First-principles data

Zr<sub>3</sub>NiBi in #11 / r2SCAN / electronic density of states N(E<sub>F</sub>) with SO coupling: 0.61 per eV per atom
Y5Ir4Au in P4/mmm / r2SCAN / electronic density of states N(E<sub>F</sub>) with SO coupling: 0.32 per eV per atom